First-principles data

Q: What does HSE06-D3//r2SCAN+rVV10 give for NH₂ adsorbate on the (101) surface of α-cristobalite SiO₂ bearing 2.4 Me3SiO– and 2.4 OH groups per nm² (coverage 0.61 per nm², intact) (remark: not checked against measurements; one of several forms of this termination; at best metastable, as a reacted form is lower in r2SCAN+rVV10)?
A: The adsorption energy (negative if bound) is -0.60 eV.

Task: estimate the r2SCAN+rVV10 result for adsorption of SiH₃(NiPr₂) on Ta-terminated θ-TaN(0001) (bare) (coverage 1.12 per nm², intact) (remark: this method missed its lab check; the surface is metastable, as it has a lower form; at best metastable, as a reacted form is lower in r2SCAN+rVV10).
Answer: adsorption energy (negative if bound) -3.73 eV

Q: What does ωB97M-V//r2SCAN+rVV10 give for ZrCp(NMe2)3 adsorbed on amorphous HfO2 with 6.7 OH per nm² (coverage 0.84 per nm², intact) (remark: not checked against measurements; one small patch, and a learned potential made the glass; a bond of the surface opens)?
A: The adsorption energy (negative if bound) is -1.76 eV.

Task: estimate the rev-vdW-DF2//r2SCAN+rVV10 result for SO₂ adsorbed on the clean, buckled-dimer Si(100)-p(2×2) surface (coverage 0.85 per nm², intact) (remark: the same calculation in r2SCAN+rVV10 missed its lab check).
Answer: adsorption energy (negative if bound) -2.60 eV

Task: estimate the vdW-DF2 result for Co(MeCp)2 adsorbed on bare Cu(111) (coverage 1.14 per nm², intact) (remark: the same calculation in r2SCAN+rVV10 missed its lab check).
Answer: adsorption energy (negative if bound) -0.94 eV

Task: estimate the rev-vdW-DF2 result for SiHCl₃ on NH-terminated TiN(111), with 1 ML NH in the next-layer N sites (coverage 1.08 per nm², intact) (remark: not checked against measurements; an idealized termination).
Answer: adsorption energy (negative if bound) -0.34 eV

Task: estimate the RPBE-D3//r2SCAN+rVV10 result for atomic H adsorbed on Ge(110), with one H on each top Ge atom (coverage 0.74 per nm²) (remark: not checked against measurements; at best metastable, as a reacted form is lower in r2SCAN+rVV10; a bond of the surface opens).
Answer: adsorption energy (negative if bound) -1.11 eV and adsorption energy (against half a free H2 molecule) 1.18 eV

Task: estimate the rev-vdW-DF2 result for TiCl₄ on clean Co(0001) (coverage 1.19 per nm², intact) (remark: the same calculation in r2SCAN+rVV10 missed its lab check).
Answer: adsorption energy (negative if bound) -2.40 eV

Q: What does r2SCAN+rVV10 in VASP give for C₂H₆ on clean α-Al₂O₃(0001) (coverage 0.73 per nm², intact)?
A: The adsorption energy (negative if bound) is -0.53 eV.

Q: What does r2SCAN+rVV10//rev-vdW-DF2 give for SiI₃N(CH₃)₂* on Si-terminated Mo₅Si₃(110) (remark: the same calculation in rev-vdW-DF2 missed its lab check)?
A: The adsorption energy (negative if bound) is -1.04 eV and the formation energy (against CH4(g), NH3(g), SiH4(g), HI(g) and H2(g)) is -1.57 eV.

Task: estimate the optB88-vdW//rev-vdW-DF2 result for Ir(Me-amd)(CO)2 adsorbed on Al/Ir-terminated IrAl(110) (Me-amd: N,N'-dimethylacetamidinate) (remark: the same calculation in rev-vdW-DF2 missed its lab check).
Answer: adsorption energy (negative if bound) -3.04 eV and formation energy (against Ir(s), CH4(g), NH3(g), H2O(g) and H2(g)) 5.70 eV

Task: estimate the r2SCAN+rVV10//rev-vdW-DF2 result for HF on Mo(110) with 10.7 preadsorbed O atoms per nm² (1.12 nm² cell) (remark: the same calculation in rev-vdW-DF2 missed its lab check on clean surfaces; the layer has a lower arrangement that the search missed).
Answer: adsorption energy (negative if bound) -0.54 eV and change in adsorption energy from the clean surface (positive if weaker) -0.13 eV